DFT results

We ran r²SCAN + SOC + a Boltzmann size-effect model on CsCl-type ruthenium monoaluminide (orientation-averaged, single crystal, diffuse surface scattering (p = 0)) (remark: not checked against measurements; its bulk resistivity comes from a calculation that missed its lab check) and found that its resistivity at 295 K for a film thickness of 5 nm is 12.7 μΩ cm, its resistivity at 295 K for a film thickness of 10 nm is 9.83 μΩ cm, its resistivity at 295 K for a film thickness of 20 nm is 8.32 μΩ cm and its resistivity at 295 K for a film thickness of 50 nm is 7.45 μΩ cm. When RuO4 adsorbed on a full inhibitor layer of butylphosphonic acid (bound by BuPO3H2 → PC4H10O3* + ½ H2; 5.7 per nm²) on bare (0001) face of ruthenium (slab cell with a surface area of 1.57 nm²) is calculated with transition-state theory on rev-vdW-DF2//r²SCAN+rVV10 (remark: not checked against measurements; each molecule is taken to wait as the bound ion; the adsorbed precursor is ionized, so this holds only at about one per cell; the reference layer relaxed to a lower form; with estimated vibrations), the Arrhenius activation energy for molecular desorption (250 °C) is 0.89 eV, the common logarithm of k_des in s⁻¹ for the molecularly adsorbed species leaving intact at 150 °C is 4.8, the common logarithm of k_des in s⁻¹ for the molecularly adsorbed species leaving intact at 250 °C is 6.9 and the common logarithm of k_des in s⁻¹ for the molecularly adsorbed species leaving intact at 350 °C is 8.2. When an Al atom (bonded to 5 O at 1.87 to 1.97 Å; 4.5 Å into the amorphous Al2O3 from the interface) in a stack of cation-terminated In0.5Ga0.5As(001) capped with Al2O3 is calculated with HSE06 ΔSCF (remark: atoms' shifts narrowly missed their lab check; one small model of the interface; the alloy is an ordered stand-in; the frozen core made Al's shifts 12% off in test molecules), the ΔE_B(Al 2p) referenced to the average line position inside the a-Al2O3 layer is 0.28 eV. We ran LAK on r²SCAN geometries on a Zn atom (bonded to 4 O; 2.85 Å from the defect) at an O vacancy (charge +2; the missing O was bonded to 3 Ga and 1 Zn; nearest metals Ga at 2.1 Å, Ga at 2.3 Å, Ga at 2.8 Å, Zn at 2.9 Å and Ga at 3.1 Å) in amorphous Ga-Zn-O with Ga:Zn = 5:1 (remark: such values missed their lab check; a learned potential made the glass; includes a lasting rearrangement of the glass) and found that its ⁶⁷Zn quadrupole coupling constant (C_Q) is 24.9 MHz. When P on the O site in bixbyite diindium trioxide in Ia-3 (μ_tot(q = +2) = 1 μB, μ_tot(q = +1) = 0 μB) is calculated with DD-r²SCAN (remark: it has rearranged away from the named sites; one charge is never the lowest (negative U); such barriers missed their lab check, and real ones can be far lower), the classical electron trapping barrier from configuration-coordinate potential energy curves, defect charge +2 before capture is 0.08 eV and the ΔE_b for e⁻ capture (Marcus), initial charge state +2 is 0.10 eV. We ran HISS on interstitial O in amorphous In-Ga-Zn oxide (In:Ga:Zn = 3:2:1) (at a site where it rests at charge 0 as a peroxide ion, with O bonded to In at 2.11 Å, In at 2.34 Å, In at 2.56 Å, and O bonded to In at 2.17 Å, In at 2.26 Å, In at 2.31 Å) (remark: a learned potential made the glass; not checked against measurements, and a related check on crystals missed; a single hole may be bound too weakly; one site in one model; includes a lasting rearrangement of the glass) and found that its (-1/0) CTL below the CBM is 0.89 eV, its (-2/-1) CTL below the CBM is 1.88 eV, its (-1/0) CTL above the VBM is 2.55 eV and its (-2/-1) CTL above the VBM is 1.56 eV. We ran HISS on the hydrogen interstitial (H_i) in the vicinity of the SiO2–4H-SiC(1-100) interface (site in a-SiO2 at 5.6 Å from interface no. 2, bound to 1 O in the +1 state and to 1 Si in the -1 state) (remark: one site in one model; the same calculation in HSE06 missed its lab check) and found that its +1/-1 trap level above the valence band edge of 4H-SiC is 2.60 eV. We ran transition-state theory on rev-vdW-DF2//r²SCAN+rVV10 on the reaction [C4H10O2Si]H* + MoO2Cl2 → [C4H10O2Si]MoO2Cl* + HCl at a full inhibitor layer of butyltrihydroxysilane (bound by Si(nBu)(OH)3 + H* → SiC4H11O2* + H2O; 2.8 per nm²) on amorphous SiO2 with 4.1 OH per nm² (1.45 nm² cell, gas at 10 Pa) (remark: not checked against measurements; one patch of a glass that a learned potential made; the slab has a lower form; with estimated vibrations) and found that its common logarithm of the net per-site reaction rate in s⁻¹ at 250 °C, competition from other reactions ignored is -0.1, its common logarithm of the net per-site reaction rate in s⁻¹ at 400 °C, competition from other reactions ignored is -0.3 and its common logarithm of the net per-site reaction rate in s⁻¹ at 550 °C, competition from other reactions ignored is -0.4. When a cluster of 5 Mn atoms on the bare GaN(10-10) surface (most stable 3D or vertical isomer) is calculated with r²SCAN+rVV10, the shortest Mn-Mn bond length in the cluster is 2.54 angstrom, the d_min(N_surf) is 1.94 angstrom, the sum of the Bader charges of the cluster atoms is 1.73 e, the sum of the Hirshfeld spin moments of the cluster atoms is 4.2 Bohr magnetons and the E_adh (vs. isolated cluster at its as-adsorbed geometry, positive if bound) is 8.56 eV. When adsorbed H2O on bare Rh(111) (molecular adsorption, coverage 1.01 nm⁻²) is calculated with vdW-DF2 (remark: the same calculation in r2SCAN+rVV10 missed its lab check), the electronic adsorption energy ΔE_ads, exothermic negative is -0.37 eV. We ran PBEsol on HSE06 geometries on interstitial H paired with a vacancy on the Ge sublattice in rutile germanium(IV) oxide (charge -2, spin 1/2, about Cs symmetry, nucleus: Ge with 6 O at 1.86 to 1.92 Å, 1.92 Å from the atom with the most spin) (remark: the isotropic part lacks core polarization) and found that its ⁷³Ge isotropic HF parameter a is 10.7 MHz and its b(⁷³Ge) (hyperfine tensor with A∥ = a + 2b) is 0.19 MHz. When the gas-phase dissociative electron attachment e⁻ + AlMe2(NHMe) → AlMe2 + NHMe⁻ is calculated with ωB97M-V//ωB97X-D3(BJ) (remark: not checked against measurements), the thermodynamic threshold energy at 0 K is 4.03 eV. We ran r²SCAN-D4//ωB97X-D3(BJ) on the gas-phase dissociative ionization e⁻ + Ta(NtBu)(NMe2)2 → Ta(NMe2)2 + NtBu⁺ (rearranged) + 2 e⁻ (remark: not checked against measurements) and found that its thermodynamic threshold energy at 0 K is 11.90 eV. When an In atom (bonded to 6 O; 2.15 Å from the defect) at an O vacancy (charge +2; the missing O was bonded to 2 In, 1 Ga and 1 Zn; nearest metals In at 2.2 Å, Ga at 2.3 Å, In at 2.3 Å, Zn at 2.9 Å and Zn at 3.4 Å) in a-In–Ga–Zn–O with cation ratio In:Ga:Zn = 2:1:3 is calculated with LAK on r²SCAN geometries (remark: such values missed their lab check, which had only other elements; a learned potential made the glass; includes a lasting rearrangement of the glass), the C_Q (e²qQ/h) of ¹¹⁵In is 323 MHz. We ran PBEsol on HSE06 geometries on interstitial Au in elemental silicon (charge 0, spin 1/2, about Td symmetry, nucleus: Si with 4 Si at 2.36 Å, 4.7 Å from the atom with the most spin, mean of 4 alike) (remark: this charge is never the stable one; probably depends on the cell's size; the isotropic part lacks core polarization) and found that its ²⁹Si isotropic hyperfine coupling constant is -23.3 MHz and its anisotropic HF interaction constant b for ²⁹Si (defined by A∥ = a + 2b) is -0.23 MHz. When a Zn atom (bonded to 4 O; 3.35 Å from the defect) at an O vacancy holding one H (charge +1; as H on metal; the missing O was bonded to 1 Ga and 2 Zn; nearest metals Ga at 1.9 Å, Zn at 2.0 Å, Zn at 2.8 Å, Zn at 3.0 Å and Zn at 3.3 Å) in a-In–Ga–Zn–O with cation ratio In:Ga:Zn = 2:1:1 is calculated with LAK on r²SCAN geometries (remark: such values missed their lab check; a learned potential made the glass), the ⁶⁷Zn quadrupole coupling constant (C_Q) is -11.3 MHz. We ran scalar-relativistic LDA on the He–Sb pair (neutral atoms, isolated) (pair energy minus the sum of the isolated-atom energies, lowest state found) (remark: not checked against measurements) and found that its two-body interaction energy at 0.8 Å separation is 56.54 eV, its two-body interaction energy at 0.9 Å separation is 35.67 eV, its two-body interaction energy at 1 Å separation is 22.61 eV, its two-body interaction energy at 1.1 Å separation is 14.47 eV, its two-body interaction energy at 1.2 Å separation is 9.400 eV and its two-body interaction energy at 1.3 Å separation is 6.244 eV. We ran r²SCAN+rVV10 on Zr(NEtMe)4 adsorbed on amorphous Si3N4 with 4.3 NH2 and 4.3 NH per nm² (molecular adsorption, coverage 0.43 nm⁻²) (remark: one small patch, and a learned potential made the glass; the surface is metastable, as it has a lower form; a bond of the surface opens) and found that its net QTAIM charge of the adsorbate is -0.04 e and its vacuum energy level shift on adsorption is -0.09 eV. We ran r²SCAN ΔSCF on an O atom (bonded to 2 Zr at 2.13 to 2.16 Å and 2 Hf at 2.17 to 2.22 Å; 2.9 Å from the defect's centre; 4.3 Å into the orthorhombic Hf0.5Zr0.5O2 from the electrode's outer plane that the polarization points towards) at C on O's site (1.4 Å outside the electrode's outer plane that the polarization points towards) in a stack of TiN(111)–orthorhombic Hf0.5Zr0.5O2–TiN(111) sandwich structure with its oxygen content raised by 5.6 atoms/nm² (remark: atoms' shifts narrowly missed their lab check; one small model of the interface; the oxide has a head-to-head domain wall; the shift's zero is unsure by a few tenths of an eV) and found that its core-level O 1s binding-energy shift (relative to the mean line 3 to 5.5 Å from the metal in the orthorhombic Hf0.5Zr0.5O2 without the defect) is -0.15 eV. When the 84 O atoms in a-In–Ga–Zn–O with cation ratio In:Ga:Zn = 1:1:4 (quenched, defect-free, sample ID 3) is calculated with DFT-r2SCAN (remark: not checked against measurements; a learned potential made the glass), the σ of the initial-state O 1s CLS over atoms is 0.32 eV, the initial-state min(E_B) − ⟨E_B⟩ for O 1s is -0.62 eV and the max. initial-state O 1s BE shift (vs. the mean of these O atoms) is 0.78 eV. We ran scalar-relativistic r²SCAN on the Al–Hg pair (neutral atoms, isolated) (best candidate found for the electronic ground state) and found that its HOMO energy at 0.25 Å is -3.71 eV, its HOMO energy at 0.3 Å is -4.81 eV, its HOMO energy at 0.35 Å is -5.79 eV, its HOMO energy at 0.4 Å is -5.72 eV, its HOMO energy at 0.45 Å is -6.26 eV and its HOMO energy at 0.5 Å is -6.67 eV. We ran DFT-PBEsol on cleavage through a sheet of Re on Co sites in the (0001) plane of Co in P63/mmc (4.78 Re per nm² or 1 per 4 primitive cells of the plane, neutral cell, cut between atomic planes 1.98 Å apart) and found that its maximum local magnetic moment at a rigid opening of 0.25 Å is 1.74 Bohr magnetons, its maximum local magnetic moment at a rigid opening of 0.45 Å is 1.77 Bohr magnetons, its maximum local magnetic moment at a rigid opening of 0.54 Å is 1.77 Bohr magnetons, its maximum local magnetic moment at a rigid opening of 0.65 Å is 1.78 Bohr magnetons, its maximum local magnetic moment at a rigid opening of 0.9 Å is 1.78 Bohr magnetons and its maximum local magnetic moment at a rigid opening of 1.4 Å is 1.78 Bohr magnetons. We ran r²SCAN+rVV10 on the reaction O-H* + O-GaEt2* → (O)2GaEt* + C2H6 (later ligand exchange; following O-H* + GaEt3 → O-GaEt2* + C2H6; the grafted Ga is bonded to one O and one OH of the surface) on hydroxylated α-Al2O3 substrate, (0001) face, bridging OH site density 15.3 nm⁻² (lateral cell area of 1.37 nm²) and found that its transition-state interatomic distance of the H–C bond made in the reaction is 1.49 angstrom, its transition-state interatomic distance of the Ga–O bond made in the reaction is 1.88 angstrom, its R(O-H) in the transition-state geometry, bond broken is 1.15 angstrom, its R(Ga-C) in the transition-state geometry, bond broken is 2.20 angstrom and its minimum possible magnitude of the imaginary frequency at the saddle point is 675 1/cm. When the gas-phase reaction Si(SiCl3)(OMe)3 → Si(OMe)3 + SiCl3 is calculated with a collision-limit estimate on ωB97M(2)//PBE0-D3(BJ) (remark: not checked against measurements), the common logarithm of an upper bound on the high-pressure-limit rate constant in s⁻¹ at 200 °C is -18.5, the common logarithm of an upper bound on the high-pressure-limit rate constant in s⁻¹ at 300 °C is -11.8 and the common logarithm of an upper bound on the high-pressure-limit rate constant in s⁻¹ at 400 °C is -7.1. When *NiI2 → *NiI + *I over Ni(111) is calculated with RPBE//rev-vdW-DF2 (remark: the saddle has no imaginary mode on a rigid slab), the activation energy (E_a) relative to the adsorbed reactant state is 0.31 eV. We ran PBE0-D3(BJ) on gaseous ReCp(CO)2(NMe3) and found that its smallest Re-C interatomic distance, central atom to ligand is 1.880 angstrom, its longest rhenium-carbon distance from centre to ligand is 2.325 angstrom, its d_Re-N (central atom-ligand bond) is 2.239 angstrom, its IAO partial charge of the central Re atom is 0.56 e and its net atomic charge of the central rhenium atom by Bader partitioning is 1.18 e. When interstitial C in dihafnium silicide in I4/mcm is calculated with PBEsol + defect scattering theory (remark: not checked against measurements), the Tr(Δρ_0)/(3c) (c → 0) is 43.5 μΩ cm per at.%. We ran scalar-relativistic r²SCAN on an isolated pair of neutral N and Cs atoms (lowest electronic state found) and found that its gap from the lowest to the next electron configuration found with the atoms 0.3 Å apart is 0.93 eV, its gap from the lowest to the next electron configuration found with the atoms 0.6 Å apart is 0.17 eV, its gap from the lowest to the next electron configuration found with the atoms 0.7 Å apart is 0.92 eV, its gap from the lowest to the next electron configuration found with the atoms 1.8 Å apart is 0.58 eV, its gap from the lowest to the next electron configuration found with the atoms 2 Å apart is 0.51 eV and its gap from the lowest to the next electron configuration found with the atoms 2.2 Å apart is 0.68 eV. When interstitial F in cubic scandium sesquioxide (μ_i = μ_i(pure element) for every species) is calculated with r²SCAN with HSE06 band edges (remark: a lower state may be missing; not checked against measurements), the defect formation energy at mid-gap is -2.67 eV and the equilibrium charge state for a mid-gap Fermi level is -1 e. We ran r²SCAN with semicore states on a Ga atom (bonded to 4 O at 1.83 to 1.97 Å) in a-In–Ga–Zn–O with cation ratio In:Ga:Zn = 2:1:2 (quenched, defect-free, sample ID 3) (remark: such values missed their lab check; a learned potential made the glass) and found that its gallium-71 quadrupolar coupling C_Q is 28.5 MHz. When an unsupported (101) nanosheet comprising 6 cationic layers of t-HfO2 (P42/nmc) (indexed on a 3.6 × 3.6 × 5.2 Å cell, bare, doped with 1 La for Hf and 1 interstitial H per 45 Å² cell, dopants in the middle layers) is calculated with r²SCAN+rVV10 (remark: not checked against measurements; the doped film is only metastable), the solution energy E_sol referenced to h-La2O3, H2O and m-HfO2 is 0.611 eV per La and the size of the change in the vacuum-level discontinuity caused by doping is 0.21 eV. We ran LC-ωPBE-D3(BJ)/SMD//B3LYP-D4 on Ga-Sb bond breaking by acid hydrolysis (H3O⁺, aqueous) in the Ga(OH)2(H2O)-SbH2 cluster model of GaSb (1 M etchant, +3 explicit H2O, hydrolytic cleavage) (remark: this method missed its lab check; the metal has fewer neighbors than in many solids, so may react far more easily than its film; the metal may hold too few waters; ωB97M-V's barriers on metals are below measured ones) and found that its largest free energy barrier at 25 °C measured from the reactants or any preceding minimum is 77.5 kJ/mol and its log10 of the Eyring rate constant per bond (s⁻¹) at 25 °C and 1 M etchant is -0.8.